DFT results

CoAlGe in P4/nmm, tetragonal, (100) slab, 9.7 Å thin film by DFT (r2SCAN) -> surface formation energy 1.6 J/m²
lead sulfide (PbS) in P63/mmc, hexagonal, (11-20) slab, 6.1 Å thin film by DFT (LDA) (remark: doubtful: it includes the strain energy of another functional's geometry) -> surface formation energy 0.7 J/m²
HfZr2Ti2N5 in I4mm, tetragonal, (110) slab, 4.4 Å thin film by hybrid DFT (HSE06) (remark: doubtful: it includes the strain energy of another functional's geometry) -> surface formation energy 1.5 J/m²
Pt3Ni4 in Immm, orthorhombic, (010) slab, 5.4 Å thin film by WC (remark: doubtful: it includes the strain energy of another functional's geometry) -> surface formation energy 2.7 J/m²
Sc4GaAlN2 in P-6m2, hexagonal, (11-20) slab, 8.0 Å thin film by DFT-PBEsol -> surface formation energy 1.6 J/m²
Rb2TlBr3 in Immm, orthorhombic, (100) slab, 9.5 Å thin film by MACE-MPA-0 (machine-learned potential) -> surface formation energy 0.2 J/m²
TiMnFeAl in F-43m, cubic, (110) slab, 6.2 Å thin film by DFT (r2SCAN) (remark: doubtful: it includes the strain energy of another functional's geometry) -> surface formation energy 1.9 J/m²
Ca3Pd2Sn3 in C2/m, monoclinic, (010) slab, 6.9 Å thin film by HSE12s (remark: doubtful: it includes the strain energy of another functional's geometry) -> surface formation energy 1.1 J/m²